DFT results

formula, functional, remark, result
the reaction BHCl2* → BCl2* + H* on Mo(110), r2SCAN+rVV10//rev-vdW-DF2, the same calculation in rev-vdW-DF2 missed its lab check, "activation energy (Ea) relative to the adsorbed reactant state 0.46 eV; apparent activation barrier, referenced to the gas-phase reactant -2.18 eV"
the reaction CCC* → C2* + C* on Ir(111), optB88-vdW//rev-vdW-DF2, the same calculation in rev-vdW-DF2 missed its lab check, activation energy (Ea) relative to the adsorbed reactant state 1.04 eV